{"formula": "orthorhombic SnAu2Mn2Mg", "sg": "Imm2, #44", "xc": "r2SCAN+rVV10", "remark": "not the ground state", "DOS near E_F (about ±0.4 eV) [states/eV per atom]": 0.458, "spin polarization near the Fermi level [%]": -39.14, "largest single-site spin moment (m_max) [μB]": 4.136}
{"formula": "tetragonal Al4Co6NbTa", "sg": "I4/mmm, #139", "xc": "WC", "DOS near E_F (about ±0.4 eV) [states/eV per atom]": 0.587}
{"formula": "Sr2Rh3Zn", "sg": "R-3m", "xc": "SG4", "DOS near E_F (about ±0.4 eV) [states/eV per atom]": 0.920}
{"formula": "Mn4Rh4BiSb3", "sg": "P-43m", "xc": "mBEEF", "DOS near E_F (about ±0.4 eV) [states/eV per atom]": 0.645, "spin polarization near the Fermi level [%]": -2.05, "largest single-site spin moment (m_max) [μB]": 4.078}